First-principles data

SiH(CH$_3$)$_3$(ads) → SiH(CH$_3$)$_2$(ads) + CH$_3$(ads) on Cl-covered Ru(0001), initial Cl coverage 5.9 atoms nm⁻², in-plane cell area 1.02 nm² | harmonic transition-state theory on optB88-vdW//rev-vdW-DF2 (remark: the same calculation in rev-vdW-DF2 missed its lab check on clean surfaces' barriers; the barrier may be too high, as the path starts above the reactants' lowest state; any barrier to entering the layer is left out; only an estimate, as no saddle converged; may be too fast, as any rise to the separated fragments isn't counted) | log10 of the probability of reaction per impinging gas molecule at 300 °C, provided the layer does not block it: -6.2
loss of one H atom from adsorbed H$_2$O to the Mo(321) surface, leaving OH* and H*, at a N(CH$_3$)$_2$ precoverage of 3.6 per nm², in-plane cell area 1.11 nm² | harmonic transition-state theory on r²SCAN+rVV10//rev-vdW-DF2 (remark: the same calculation in rev-vdW-DF2 missed its lab check on clean surfaces' barriers; any barrier to entering the layer is left out) | log10 of the probability of reaction per impinging gas molecule at 300 °C, provided the layer does not block it: -0.1
the reaction Ir(CH2CHCH2)(CO)3* → Ir(CO)3* + CH2CHCH2* on Ir(111) precovered with 3.1 CH2CHCH2 per nm², 1.61 nm² cell | harmonic transition-state theory on optB88-vdW//rev-vdW-DF2 (remark: the same calculation in rev-vdW-DF2 missed its lab check on clean surfaces' barriers; the barrier may be far too high, as the path may not begin at the reactant's lowest pose; may be too fast, as any rise to the separated fragments isn't counted) | log10 of the probability of reaction per impinging gas molecule at 300 °C, provided the layer does not block it: 0.0
H transfer from adsorbed HCOOH to the surface, leaving adsorbed HCOO, on Rh(111) already bearing 1.9 MeCp ligands per square nanometer, in-plane cell area 1.57 nm² | harmonic transition-state theory on rev-vdW-DF2 (remark: this method missed its lab check on clean surfaces' barriers; any barrier to entering the layer is left out) | log10 of the probability of reaction per impinging gas molecule at 300 °C, provided the layer does not block it: 0.0